Simulation summary

HSE06 + one-dimensional multiphonon theory predicts that oxygen-site nitrogen (N_O) in A-lanthanum oxide (net magnetization 1 μB (q = 0), 0 μB (q = -1)) (remark: the host also self-traps holes; other routes probably dominate; such values missed their lab check badly, and real capture can be far faster) has a direct multiphonon capture cross-section at 300 K (hole capture at charge -1) of 6.1e-22 cm², a direct multiphonon capture cross-section at 150 K (hole capture at charge -1) of 4.2e-23 cm², a direct multiphonon capture cross-section at 450 K (hole capture at charge -1) of 7.7e-21 cm², a direct multiphonon capture coefficient at 300 K (hole capture at charge -1) of 4.7e-15 cm³/s and an activation energy of the capture cross-section near 300 K (hole capture at charge -1) of 0.15 eV.

DFT-HSE06 predicts that Ga on Zr's site next to interstitial F in monoclinic ZrO2 [P21/c] (charge -1, spin 1/2, about C1 symmetry, nucleus: O with 3 Zr at 2.05 to 2.11 Å, 4.59 Å from the atom with the most spin) (remark: this charge is never the stable one) has a net p spin on the atom (in its PAW sphere) of 0.014 electrons.